First-principles data

Calculations on rhombohedral silver aluminum disulfide (AgAlS₂) [#166] with r²SCAN+rVV10 yield a mass density of 4.81 g/cm^3, an energy relative to the most stable decomposition products of 80 meV per atom and a cohesive energy (E_coh) of 4.08 eV atom⁻¹. As measured, AgAlS2 (chalcopyrite, I-42d) has a density of 3.94 g/cm³. Calculations on hexagonal Hf₆FeAl₂ [#189] with r2SCAN meta-GGA yield a mass density of 11.18 g/cm^3, an energy relative to the most stable decomposition products of 13 meV per atom, a cohesive energy (E_coh) of 5.82 eV atom⁻¹ and a D(EF) of 0.89 per eV per atom. Calculations on triclinic Na₃Cr₄O₁₂ [#1] with r²SCAN+U yield a mass density of 2.85 g/cm^3 and an energy relative to the most stable decomposition products of 20 meV per atom. Calculations on orthorhombic LiCrSiO₄ [#74] with r2SCAN meta-GGA yield a mass density of 3.92 g/cm^3, an energy relative to the most stable decomposition products of 56 meV per atom and a cohesive energy (E_coh) of 5.65 eV atom⁻¹. With r²SCAN+rVV10, we obtain for rhombohedral La₁₀Te₉ [#166] a mass density of 6.41 g/cm^3 and a cohesive energy (E_coh) of 5.12 eV atom⁻¹. With r2SCAN meta-GGA, we obtain for tetragonal MoSiO₅ [#85] a mass density of 3.96 g/cm^3, an energy relative to the most stable decomposition products of 38 meV per atom and a cohesive energy (E_coh) of 5.94 eV atom⁻¹. With r²SCAN+D4, we obtain for monoclinic tetrachloromethane (CCl₄) [#14] a mass density of 2.04 g/cm^3 and an energy relative to the most stable decomposition products of -35 meV per atom. With r2SCAN meta-GGA, we obtain for BiTiOsO6 [P312] a mass density of 7.84 g/cm^3 and a cohesive energy (E_coh) of 5.48 eV atom⁻¹. Calculations on monoclinic BaLa₂O₄ [#11] with r2SCAN meta-GGA yield a mass density of 5.37 g/cm^3, an energy relative to the most stable decomposition products of 100 meV per atom and a cohesive energy (E_coh) of 6.37 eV atom⁻¹. With r2SCAN meta-GGA, we obtain for Sc2TlGa5 [Cmmm] a mass density of 7.29 g/cm^3, an energy relative to the most stable decomposition products of 104 meV per atom, a cohesive energy (E_coh) of 3.43 eV atom⁻¹ and a D(EF) of 0.43 per eV per atom. Calculations on orthorhombic CaNiRu₂B₂ [#74] with r2SCAN meta-GGA yield a mass density of 7.17 g/cm^3, a cohesive energy (E_coh) of 5.62 eV atom⁻¹ and a D(EF) of 0.39 per eV per atom. Calculations on tetragonal Ti₄Nb₃Ga₂ [#139] with r2SCAN meta-GGA yield a mass density of 6.72 g/cm^3, an energy relative to the most stable decomposition products of 48 meV per atom, a cohesive energy (E_coh) of 5.13 eV atom⁻¹ and a D(EF) of 1.01 per eV per atom. With r2SCAN meta-GGA, we obtain for LaFe2Ni3 [Cmmm] a mass density of 7.91 g/cm^3, a cohesive energy (E_coh) of 4.66 eV atom⁻¹ and a D(EF) of 0.666 per eV per atom. Calculations on KNa2CuGe4 [Pmmn] with DFT (PBE) yield a mass density of 3.59 g/cm^3 and a cohesive energy (E_coh) of 2.86 eV atom⁻¹. With DFT (PBE), we obtain for hexagonal GdGa₂ [#194] a mass density of 7.57 g/cm^3, a cohesive energy (E_coh) of 3.63 eV atom⁻¹ and a D(EF) of 0.48 per eV per atom. With r²SCAN+U, we obtain for Li2FeO3 [C2/m] a mass density of 3.80 g/cm^3 and an energy relative to the most stable decomposition products of 1 meV per atom.